Q: What does r2SCAN give for a Bi-for-Te substitution (next to 1 Ti and 2 V) in a sheet of VTiTe4 (1 out of 24)?
A: The near-Fermi-level density of states (DOS, window half-width ≈ 0.4 eV) is 0.466 states/eV per atom, the spin polarization ratio near the Fermi energy is 37.21 %, the net spin magnetic moment per cell is 9.421 μ_B and the max. atomic spin moment ms is 1.653 μ_B.

Q: What does PBEsol give for Pt2Ni18Mg3B6 (Fmm2) (intermediate pair configuration) (remark: doubtful)?
A: The near-Fermi-level density of states (DOS, window half-width ≈ 0.4 eV) is 0.718 states/eV per atom.